gaseous SiMe2(SH)⁻, singlet, anion of: dimethyl(sulfanyl)silicon by ωB97X-D3(BJ) -> stockholder (Hirshfeld) charge on Si -0.15 e, q_Hirshfeld per Me ligand -0.26 e, Hirshfeld charge on the SH ligand -0.32 e
one F atom replacing one O atom in amorphous In-Ga-Zn oxide (In:Ga:Zn atomic ratio 2:2:1) by HSE06 (remark: a learned potential made the glass; not checked against measurements; some sites trap no further electrons; some of its traps are shallow in r2SCAN, and may ionise in a larger cell) -> SD of the (+1/-1) CTL over sites 0.25 eV
amorphous In-Ga-Zn oxide (In:Ga:Zn = 3:2:1), O atom (bonded to 1 In, 1 Ga and 1 Zn; to 2 In, 1 Ga and 1 Zn without the defect; 3.60 Å from the defect) at interstitial H (charge -1; as a hydroxyl; nearest metals Zn at 2.6 Å, Ga at 2.6 Å, In at 2.8 Å, Ga at 2.9 Å and Zn at 3.3 Å) by LAK on r2SCAN geometries (remark: such values missed their lab check; a learned potential made the glass; metals trap two of the electrons, and in HSE06 such forms are almost never as stable as charge +1; includes a lasting rearrangement of the glass) -> ¹⁷O quadrupolar coupling constant C_Q 4.73 MHz
amorphous indium gallium zinc oxide with an atomic ratio of In:Ga:Zn = 2:3:1, O atom (bonded to 2 In, 1 Ga and 1 Zn; 3.72 Å from the defect) at an O vacancy holding two H (charge +2; as one H on metal and a hydroxyl; the missing O was bonded to 2 In, 1 Ga and 1 Zn; nearest metals Ga at 1.8 Å, In at 2.2 Å, Zn at 2.5 Å, In at 2.5 Å and In at 3.6 Å) by LAK on r2SCAN geometries (remark: such values missed their lab check; a learned potential made the glass) -> ¹⁷O quadrupolar coupling constant C_Q 2.92 MHz
gas-phase oxidative addition Ru(Me-amd)2(CO) + H2O → RuH(Me-amd)2(OH)(CO), Me-amd: N,N'-dimethylacetamidinate by transition-state theory with Eckart tunneling on ωB97M-V//ωB97X-D3(BJ) (remark: this method missed its lab check on rates; part of the path wasn't followed, so the barrier may be higher; may be far slower at low pressure) -> decadic logarithm of the reaction rate constant in cm³ per molecule per second at 100 °C in the high-pressure limit -26.7, decadic logarithm of the reaction rate constant in cm³ per molecule per second at 200 °C in the high-pressure limit -24.0, decadic logarithm of the reaction rate constant in cm³ per molecule per second at 300 °C in the high-pressure limit -22.2, decadic logarithm of the reaction rate constant in cm³ per molecule per second at 400 °C in the high-pressure limit -20.8
zinc-blende GeSi [F-43m], interstitial Ta by DD-RSH-CAM (remark: a lower state may be missing; spin-orbit coupling matters here, and is left out; less sure for a partly filled d or f shell; a charge may not be stable; this method missed its lab check) -> (2+/+) CTL above the VBM 0.12 eV, (2+/+) CTL below the CBM 0.89 eV
a-In-Zn-O (cation ratio In:Zn = 1:1), O atom (bonded to 1 In and 3 Zn; 3.83 Å from the defect) at interstitial H (charge -1; as a hydroxyl; nearest metals Zn at 2.4 Å, Zn at 2.4 Å, Zn at 2.5 Å, In at 2.7 Å and In at 3.0 Å) by HSE06 on r2SCAN geometries (remark: such values missed their lab check; a learned potential made the glass; it may ionize in a larger cell; metals trap two of the electrons, and in HSE06 such forms are almost never as stable as charge +1) -> ¹⁷O quadrupolar coupling constant C_Q -2.26 MHz
CuAu-I ordered InGaAs2 [P-4m2, No. 115], Ir_Ga center, net magnetization 1 μB (q = +1), 2 μB (q = 0) by HISS (remark: the spin is unsure; such barriers missed their lab check, and real ones can be far lower) -> Marcus barrier height for electron trapping at the defect with charge +1 0.19 eV, ΔE_b for h⁺ capture (Marcus), initial charge state 0 0.06 eV
clean α-Al2O3(0001), reaction AlCl3(py)* + pyridine(g) → AlCl3(py)2* (py = pyridine) at a top Al atom (originally bonded to 3 O), 1.37 nm² slab cell by RPBE//r2SCAN+rVV10 (remark: not checked against measurements; a state may be metastable; crowded by its periodic images) -> reaction energy for uptake of the ligand 0.30 eV
alpha-arsenic triselenide, In_As center, 4e position, CN = 3 (Se), average neighbour distance 2.42 Å by HSE06 (remark: a further charge may be stable) -> most positive stable charge state 0.00 e
shorted metal-ferroelectric-metal structure of Pca2_1 Hf0.5Zr0.5O2(111) with Ru(0001) as top and bottom electrodes, 6 cation planes thick, ordered alloy, hcp Ru strained to fit the film, abrupt single-domain model, polarization counted from cubic fluorite, with 1 O removed for each outermost cation at its top interface, polarized away from the top interface by PBEsol with a finer k-mesh on r2SCAN+rVV10 geometries (remark: not checked against measurements; includes any change in the interface's reconstruction) -> uncorrected reaction energy for oxygen loss from the stoichiometric interface, referred to O2 at 0 K 3.86 eV per O removed
hydrogen-terminated Ge(110) surface, reaction SiCl2(g) + H* → SiHCl2* (insertion in a surface bond) at a surface Ge atom, in-plane supercell area 1.36 nm² by transition-state theory on rev-vdW-DF2//r2SCAN+rVV10 (remark: not checked against measurements) -> log10 of the rate in s⁻¹ per unoccupied site for gas-phase reactant at 1 Torr crossing the barrier at 300 °C -0.2, log10 of the rate in s⁻¹ per unoccupied site for gas-phase reactant at 1 Torr crossing the barrier at 400 °C 0.0, log10 of the rate in s⁻¹ per unoccupied site for gas-phase reactant at 1 Torr crossing the barrier at 500 °C 0.3, common logarithm of the rate constant in s⁻¹ for the adsorbed reactant to cross the barrier at 300 °C 6.2, common logarithm of the rate constant in s⁻¹ for the adsorbed reactant to cross the barrier at 400 °C 7.1, common logarithm of the rate constant in s⁻¹ for the adsorbed reactant to cross the barrier at 500 °C 7.8
Ru [P63/mmc], adsorbed atomic O on the (0001) surface, unreconstructed, with the B step (close-packed, with a triangular microfacet), on the vicinal (01-19) surface with terraces 10.5 Å wide on average, between A and B steps in turn, one O per 8.1 Å of step, with O at the step, bonded to 1 Ru of the step's edge, 1 Ru of the terrace and 2 Ru of the step's foot by PBEsol (remark: not checked against measurements; on a coarse k-mesh; may be a saddle) -> energy relative to the most stable step site 1.08 eV
OH⁻ formation from TiCl3(OH) by gas-phase DEA with loss of neutral TiCl3 by B2GP-PLYP-D3(BJ)//ωB97X-D3(BJ) (remark: not checked against measurements) -> E_th (thermochemical, 0 K) 2.77 eV
elementary step SiCl3I* → SiCl3* + I* on the Si-terminated (210) surface of HfSi (cell with b < c < a) by harmonic transition-state theory on RPBE//rev-vdW-DF2 (remark: an adsorbate has partly split; the barrier may be too low, as DFT didn't follow the whole path; it probably has a faster way to split) -> log10 k_fwd (s⁻¹) at 200 °C 10.6, log10 k_fwd (s⁻¹) at 300 °C 10.9, log10 k_fwd (s⁻¹) at 400 °C 11.1
Ge-substituted InP (F-43m, P-site dopant fraction 6.25%, dopant concentration 1.2×10²¹ cm⁻³), periodic dopant array, charge state q = 0, cell fixed to the undoped r2SCAN+rVV10 lattice, no SOC by LAK on r2SCAN geometries (remark: not checked against measurements; the mass is rough, as the band is strongly mixed) -> band velocity renormalization v/v_undoped at the Fermi surface (corrected for Brillouin-zone folding) 1.03
pre-reaction adduct of HN(CH3)2 with the OSiH2OSiH2OSiH2 ring en route to CH3N(CH3)SiH2OSiH2OSiH2OH in the gas phase, singlet; second reactant: a molecular model of a siloxane ring of three Si; surface modeled: silica by ωB97X-D3(BJ) -> H-N bond length (bond that breaks during the reaction) 1.02 angstrom, Mayer bond order of the H–N bond broken in the reaction 0.96, Si-O bond length (bond that breaks during the reaction) 1.67 angstrom, Mayer bond order of the Si–O bond broken in the reaction 1.00, r_H–O (bond formed during the reaction) 2.61 angstrom, Mayer bond order for the hydrogen–oxygen bond established in the course of the reaction 0.00
Mo(110) (clean surface), bis(ethylcyclopentadienyl)ruthenium adsorbed on a full inhibitor layer of ethanol (bound by EtOH → C2H5O* + ½ H2; 5.9 per nm²), at a gas pressure of 10 Pa, in a 1.54 nm² simulation cell by transition-state theory on r2SCAN+rVV10 (remark: not checked against measurements; with estimated vibrations) -> lg θ_eq for molecular adsorption at 250 °C, with no reactions considered -8.6
gas-phase dissociation TaCl4(dmp) → TaCl4 + dmp, dmp: 3-dimethylaminopropyl by B2GP-PLYP-D3(BJ)//ωB97X-D3(BJ) (remark: not checked against measurements) -> energy required to break the bond at T = 0 K 3.45 eV
gas-phase reaction RhCp(chd) + H2 → RhH(chd) + CpH, chd: 1,3-cyclohexadiene by transition-state theory on CCSD(T)//PBE0-D3(BJ) (remark: not checked against measurements; the saddle lies below the separated products; oxidative addition wasn't searched) -> log10 of the pseudo-first-order rate coefficient (s⁻¹) at 200 °C under 100 Pa of the co-reactant -17.5, log10 of the pseudo-first-order rate coefficient (s⁻¹) at 300 °C under 100 Pa of the co-reactant -12.7, log10 of the pseudo-first-order rate coefficient (s⁻¹) at 400 °C under 100 Pa of the co-reactant -9.8
WC [P-6m2], free-standing 2.41 nm thick (0001) film, 17 atomic layers, both faces W-terminated by RPBE on rescaled r2SCAN geometries (remark: not checked against measurements) -> formation energy per atom relative to the bulk compound at 0 K (chemical potential of excess atoms taken from tungsten metal) 0.171 eV atom⁻¹, nominal-area surface energy γ (0 K, excess atoms at the chemical potential of bulk W metal) 3.12 J/m^2
3C-gallium phosphide, In_Ga center, using elemental reference phases for the atomic chemical potentials by rev-vdW-DF2 with HSE06 band edges (remark: not checked against measurements) -> defect formation enthalpy with the Fermi energy at midgap 0.70 eV, most stable charge state with the Fermi level at midgap 0.00 e
slab model of the monoclinic Hf0.5Zr0.5O2 (100) surface (P21/c, free-standing, 4 cation layers), alternately stacked hafnium and zirconium planes, uncoated by HSE06 on r2SCAN+rVV10 geometries (remark: not checked against measurements; the k-mesh can miss a band edge) -> mean ionization potential (IP) of the top and bottom surfaces 8.26 eV, electron affinity referenced to the mean vacuum level of the two surfaces 3.19 eV, theoretical E_gap (counting any surface states) 5.07 eV
NH2/NH-terminated amorphous Si3N4 (4.3 NH2/nm², 4.3 NH/nm²), reaction N-H* + Hf(NMe2)4 → N-Hf(NMe2)3* + HNMe2 (Hf(NMe2)4 = tetrakis(dimethylamido)hafnium) at a full inhibitor layer of acetic acid (bound by AcOH + NH2* → C2H3O2* + NH3; 4.3 per nm²), at a gas pressure of 10 Pa, in a 1.16 nm² simulation cell by transition-state theory on HSE06-D3(BJ)//r2SCAN+rVV10 (remark: not checked against measurements; its edge-sharing tetrahedra may be unusually reactive; one patch of a glass that a learned potential made; the slab has a lower form; with estimated vibrations) -> log10 of the net turnover frequency in s⁻¹ at 150 °C, neglecting competing reactions -14.8, log10 of the net turnover frequency in s⁻¹ at 250 °C, neglecting competing reactions -13.2, log10 of the net turnover frequency in s⁻¹ at 350 °C, neglecting competing reactions -12.0
silicon dangling bond backed by one atom each of germanium, oxygen and silicon with added hydrogen close to where HfO2/SiO2 meets Si0.75Ge0.25(001) strained to silicon, 0.6 Å from interface 1 into the Si0.75Ge0.25, whose upper (001) face abuts SiO2 by HISS (remark: one site in one model; shallow levels aren't counted; a lower structure may be missing) -> equilibrium defect charge state across the full band gap of Si0.75Ge0.25 0.00 e
trimolybdenum silicide [Pm-3n, No. 223], isolated [111] nanowire with a diameter of 0.42 nm, made, periodic Mo6Si2 cell of 8 atoms, current parallel to the wire, at 300 K by PBEsol on rescaled r2SCAN geometries (remark: not checked against measurements; partly reconstructed from the ideal cut; gapped, so only thermal carriers conduct and the value is very unsure) -> Sharvin conductance 0.0002 G₀, G_ballistic/A 0.0001 ×10¹⁵ S/m², ballistic conductance per area normalized to the bulk value 0.0001, (σ/τ)/(σ/τ)_bulk at equal constant τ 0.000
amorphous InGaZnO4 quenched at 3 K/ps, Zn atom (neighbours O at 1.92, 1.97, 2.01 and 2.12 Å; nearest metal Ga at 2.80 Å; 1.83 Å from the defect) at an O vacancy (charge +1; the missing O was bonded to 1 In, 1 Ga and 1 Zn; nearest metals Ga at 1.6 Å, Zn at 1.8 Å, In at 2.0 Å, Zn at 3.4 Å and In at 3.4 Å) by LAK on r2SCAN geometries (remark: a learned potential made the glass; this form is never the stable one in HSE06) -> s-orbital spin population in the atom's PAW sphere 0.005 electrons, atomic p spin population (PAW sphere) 0.004 electrons, on-site d spin population (PAW sphere) 0.006 electrons
a-In-Ga-O (cation ratio In:Ga = 1:2), O atom (of a hydroxyl; neighbours Ga at 1.97 Å (which has 5 O), Ga at 1.99 Å (6 O); H at 0.970 Å; 0.97 Å from the defect) at interstitial H (charge +1; as a hydroxyl; nearest metals Ga at 2.5 Å, Ga at 2.5 Å, Ga at 2.7 Å, Ga at 3.3 Å and Ga at 3.5 Å) by r2SCAN (remark: such values missed their lab check; a learned potential made the glass) -> ¹⁷O quadrupolar coupling constant C_Q -6.19 MHz, asymmetry parameter of the nuclear quadrupole interaction 0.40
amorphous indium gallium zinc oxide with an atomic ratio of In:Ga:Zn = 4:1:1, In atom (bonded to 6 O; 3.38 Å from the defect) at interstitial H (charge -1; as a hydroxyl; nearest metals In at 2.4 Å, In at 2.5 Å, In at 2.8 Å, In at 2.9 Å and In at 2.9 Å) by HSE06 on r2SCAN geometries (remark: such values missed their lab check, which had only other elements; a learned potential made the glass; it may ionize in a larger cell; metals trap two of the electrons, and in HSE06 such forms are almost never as stable as charge +1; includes a lasting rearrangement of the glass; the sign means little, as η is near 1) -> ¹¹⁵In NMR quadrupolar coupling parameter C_Q 156 MHz
SiCl4 adsorbed on hydroxylated monoclinic ZrO2(001), with 7.5 bridging OH per nm², coverage 0.93 per nm², intact by RPBE-D3//r2SCAN+rVV10 (remark: not checked against measurements) -> adsorption energy E_ads (negative = exothermic) -1.04 eV
Si_3≡Si• defect near the interface of the La-doped HfO2/SiO2/Si(001) stack, d = 0.7 Å into Si, interface 1: upper Si(001)/SiO2 by TASK (remark: one site in one model; the same calculation in HSE06 failed its lab check) -> ε(0/-1) − E_VBM, Si 0.74 eV
silicon [Fd-3m, No. 227], Sb substituting for Si at the interstitial-type Frank partial, Burgers vector 1/3⟨111⟩, line along ⟨110⟩, fault plane (111), core structure: 5/7 ring, with every atom fourfold, one defect per 15.4 Å of line by r2SCAN (remark: this method missed its lab check) -> E_b to the dislocation (E_b > 0 attractive), E_F − E_VBM = 0.16 eV 0.50 eV, E_b to the dislocation (E_b > 0 attractive), E_F − E_VBM = 0.42 eV 0.50 eV